Compound	System	Method	Remark	Energy cost of deforming the sheet [eV]
one Mg atom on defect-free freestanding single-layer GaS	at the transition state for passing through	r2SCAN+rVV10	the highest hop lies on one face, not in the crossing	3.24